Task: estimate the B3LYP-D4/C-PCM result for the intermediate in the aqueous oxidation of the Ge-Ge bond of Ge(GeH3)(OH)2-GeH3 (a cluster model of germanium) by H2SO5 (3 further explicit waters, etchant at 1 mol/L, its parts already together, multistep oxidation; at this point: adduct).
Answer: Ge–Ge distance to the leaving group 2.448 Å

Task: estimate the RPBE//rev-vdW-DF2 result for Cl transfer from adsorbed CpZrCl3 to adsorbed AlCl3, giving CpZrCl2* + AlCl4*, on Al-terminated D0₂₃ ZrAl3(110) (remark: further bonds break past the saddle).
Answer: activation energy relative to the separately adsorbed reactants 0.73 eV